DFT results

1. a-InGaZnO4 obtained at a quenching rate of 270 K ps⁻¹, O atom (neighbours Ga at 1.87 Å (which has 4 O), Ga at 1.89 Å (4 O), Ga at 2.04 Å (4 O); 2.21 Å from the defect) at an O vacancy holding two H (charge 0; as two H on metals; the missing O was bonded to 2 In and 2 Ga; nearest metals Ga at 1.8 Å, In at 2.1 Å, Ga at 2.4 Å, In at 2.5 Å and In at 3.6 Å): r²SCAN (remark: such values missed their lab check; a learned potential made the glass) ¹⁷O quadrupolar coupling constant C_Q 5.66 MHz, quadrupolar asymmetry parameter η_Q 0.41